DFT results

NbAgAu2 (P4/mmm)
functional: r2SCAN
reflectance (λ = 450 nm): 46 %
reflectance (λ = 550 nm): 64 %
reflectance (λ = 633 nm): 66 %
reflectance (λ = 650 nm): 66 %

PdPtGa (Pnma)
functional: r2SCAN
reflectance (λ = 450 nm): 52 %
reflectance (λ = 550 nm): 59 %
reflectance (λ = 633 nm): 61 %
reflectance (λ = 650 nm): 61 %

Ta2PtSe4S2 (C2/m)
functional: r²SCAN+rVV10
reflectance (λ = 450 nm): 33 %
reflectance (λ = 550 nm): 32 %
reflectance (λ = 633 nm): 33 %
reflectance (λ = 650 nm): 33 %

TmV6Sn6 (P6/mmm)
functional: r2SCAN
reflectance (λ = 450 nm): 42 %
reflectance (λ = 550 nm): 45 %
reflectance (λ = 633 nm): 47 %
reflectance (λ = 650 nm): 48 %

Sc2Hf3TaN6 (C2/m)
functional: r2SCAN
reflectance (λ = 450 nm): 71 %
reflectance (λ = 550 nm): 86 %
reflectance (λ = 633 nm): 89 %
reflectance (λ = 650 nm): 89 %

Y5PtSe4 (I4/mmm)
functional: r2SCAN
reflectance (λ = 450 nm): 18 %
reflectance (λ = 550 nm): 29 %
reflectance (λ = 633 nm): 38 %
reflectance (λ = 650 nm): 42 %

MgPd2ZnGa (P21/m)
functional: r2SCAN
reflectance (λ = 450 nm): 47 %
reflectance (λ = 550 nm): 56 %
reflectance (λ = 633 nm): 64 %
reflectance (λ = 650 nm): 66 %

Li2La2Rh4B (I4/mmm)
functional: r2SCAN
reflectance (λ = 450 nm): 53 %
reflectance (λ = 550 nm): 50 %
reflectance (λ = 633 nm): 49 %
reflectance (λ = 650 nm): 49 %

Ca2LaZn4 (Immm)
functional: r2SCAN
reflectance (λ = 450 nm): 64 %
reflectance (λ = 550 nm): 66 %
reflectance (λ = 633 nm): 74 %
reflectance (λ = 650 nm): 73 %

CaCo2SiC (Cmcm)
functional: r2SCAN
reflectance (λ = 450 nm): 48 %
reflectance (λ = 550 nm): 53 %
reflectance (λ = 633 nm): 49 %
reflectance (λ = 650 nm): 48 %

ScHf3Ir2 (Pmc2_1)
functional: r2SCAN
reflectance (λ = 450 nm): 42 %
reflectance (λ = 550 nm): 47 %
reflectance (λ = 633 nm): 47 %
reflectance (λ = 650 nm): 47 %

La2Pd4Al3Si (P-4m2)
functional: r2SCAN
reflectance (λ = 450 nm): 47 %
reflectance (λ = 550 nm): 55 %
reflectance (λ = 633 nm): 61 %
reflectance (λ = 650 nm): 62 %

ScZrPdIn (P4mm)
functional: r2SCAN
reflectance (λ = 450 nm): 45 %
reflectance (λ = 550 nm): 52 %
reflectance (λ = 633 nm): 53 %
reflectance (λ = 650 nm): 53 %

Y2Ir12Si7 (P-3)
functional: r2SCAN
reflectance (λ = 450 nm): 49 %
reflectance (λ = 550 nm): 52 %
reflectance (λ = 633 nm): 54 %
reflectance (λ = 650 nm): 55 %

Rh2AgSn4 (R-3m)
functional: r2SCAN
reflectance (λ = 450 nm): 52 %
reflectance (λ = 550 nm): 51 %
reflectance (λ = 633 nm): 55 %
reflectance (λ = 650 nm): 56 %

Hf2MnAl (P4/mmm)
functional: r2SCAN
reflectance (λ = 450 nm): 61 %
reflectance (λ = 550 nm): 55 %
reflectance (λ = 633 nm): 55 %
reflectance (λ = 650 nm): 54 %